- Se₂TaTe₂W in #187: r²SCAN density of states within about 0.2 eV of the Fermi level 0.495 states/eV per atom
- VNbCN in R3m: WC density of states within about 0.2 eV of the Fermi level 0.434 states/eV per atom, mean Fermi velocity 4.515 10⁵ m/s
- Y₂RuFeSi₂ (yttrium ruthenium iron silicide) in #115: WC density of states within about 0.2 eV of the Fermi level 0.813 states/eV per atom
- S₃SeSn₂Zn₂ in #6: GGA-PBEsol (remark: doubtful) density of states within about 0.2 eV of the Fermi level 0.092 states/eV per atom
- AlB₂ (aluminum boride) in #191, +1.5% biaxial strain parallel to (10-10): GGA-PBE density of states within about 0.2 eV of the Fermi level 0.128 states/eV per atom
- Si2CGe in P3m1, +1.6% biaxial strain in the (11-20) plane: GGA-PBEsol density of states within about 0.2 eV of the Fermi level 0.198 states/eV per atom
- Ir-Rh-Cu compound IrRhCu₆ in #187: GGA-PBEsol density of states within about 0.2 eV of the Fermi level 0.890 states/eV per atom
- V4HCl in P-1: revPBE density of states within about 0.2 eV of the Fermi level 0.763 states/eV per atom
- GaAlNSb in P3m1: GGA-PBEsol (remark: doubtful) density of states within about 0.2 eV of the Fermi level 0.280 states/eV per atom
- GeNi₂Pt₂Si₃ in #6: GGA-PBE density of states within about 0.2 eV of the Fermi level 0.276 states/eV per atom
- STe₅Zr₃ in #156: LDA density of states within about 0.2 eV of the Fermi level 0.306 states/eV per atom
- MgCu2VO4 in P-6m2, -1.5% biaxial strain in the (0001) plane, other dimensions held: GGA-PBE (remark: doubtful) density of states within about 0.2 eV of the Fermi level 0.195 states/eV per atom, mean in-plane stress, positive in tension -5.393 GPa
- Pb₃Pt₂S₄Se in #8: GGA-PBE density of states within about 0.2 eV of the Fermi level 0.402 states/eV per atom
- Li-Mg compound Li₄Mg in #12, +3% biaxial (001) strain at constant perpendicular cell length: LDA (VWN) density of states within about 0.2 eV of the Fermi level 0.513 states/eV per atom
- InBiOTe in P4/nmm: GGA-PBEsol density of states within about 0.2 eV of the Fermi level 0.409 states/eV per atom
- Ni₆GaSi (nickel gallium silicide) in #123, under uniaxial strain of +2% in the [110] direction, other dimensions fixed: LDA density of states within about 0.2 eV of the Fermi level 0.942 states/eV per atom, energy relative to the unstrained cell 4.694 meV/atom, uniaxial stress, positive in tension 7.225 GPa
- CuBaH₃ (copper barium hydride) in #221: GGA-PBEsol (remark: doubtful) density of states within about 0.2 eV of the Fermi level 0.061 states/eV per atom
- ReMoO6 in Amm2: r²SCAN density of states within about 0.2 eV of the Fermi level 0.175 states/eV per atom
- Sc-Zn-Pb compound Sc₂ZnPb in #123, ε_[100] = +3%, uniaxial: GGA-PBE density of states within about 0.2 eV of the Fermi level 0.674 states/eV per atom, mean Fermi velocity 3.025 10⁵ m/s
- CuAl2-type NiZr₂, +1.6% biaxial strain parallel to (001): BLYP density of states within about 0.2 eV of the Fermi level 1.217 states/eV per atom, energy relative to the unstrained cell 5.199 meV/atom, mean in-plane stress, positive in tension 2.571 GPa
- TaSe₄ (tantalum selenide) in #124: TPSS (remark: doubtful) density of states within about 0.2 eV of the Fermi level 0.278 states/eV per atom
- 1T-Se₂Ti in #164, at a pressure of 3 GPa: rSCAN density of states within about 0.2 eV of the Fermi level 0.256 states/eV per atom, mean Fermi velocity 3.748 10⁵ m/s
- Ge2SiC in P3m1: LDA density of states within about 0.2 eV of the Fermi level 0.410 states/eV per atom, mean Fermi velocity 6.519 10⁵ m/s
- bcc Ta, +1.5% biaxial (001) strain at constant perpendicular cell length: RPBE density of states within about 0.2 eV of the Fermi level 1.405 states/eV per atom, mean Fermi velocity 5.584 10⁵ m/s, mean in-plane stress, positive in tension 5.792 GPa
- Cu-Au-Ag compound Cu₂AuAg in #25, +0.5% biaxial strain parallel to (001): GGA-PBE (remark: doubtful) density of states within about 0.2 eV of the Fermi level 0.300 states/eV per atom
- In-Cu-Sn compound In₂CuSn in #225, same cell size and shape as Ag₂CuSn: MS2 (remark: doubtful) density of states within about 0.2 eV of the Fermi level 0.449 states/eV per atom, mean Fermi velocity 9.702 10⁵ m/s
- RbInCuN₂ (rubidium indium copper nitride) in #115: PBE+D2 density of states within about 0.2 eV of the Fermi level 0.906 states/eV per atom, largest spin moment on one atom 0.000 μB
- Sc₂SeTe in #166, same cell size and shape as Bi₂TeSe: r²SCAN density of states within about 0.2 eV of the Fermi level 0.976 states/eV per atom
- GaInSb₂ (gallium indium antimonide) in #156, +2% biaxial strain parallel to (0001): PBE+D3 density of states within about 0.2 eV of the Fermi level 0.035 states/eV per atom
- Gd₂AuAs₄ (gadolinium gold arsenide) in #115: GGA-PBEsol density of states within about 0.2 eV of the Fermi level 0.481 states/eV per atom, spin polarisation near the Fermi level -8.75 %, largest spin moment on one atom 6.770 μB
- orthorhombic NiGe in Pnma, +3% biaxial strain in the (001) plane: vdW-DF-C09 density of states within about 0.2 eV of the Fermi level 0.297 states/eV per atom, energy relative to the unstrained cell 16.25 meV/atom, mean in-plane stress, positive in tension 5.877 GPa
- Mn-Fe-Pt-Ni compound MnFePtNi in #99: revTPSS density of states within about 0.2 eV of the Fermi level 0.650 states/eV per atom, mean Fermi velocity 4.056 10⁵ m/s, spin polarisation near the Fermi level -43.37 %, largest spin moment on one atom 3.549 μB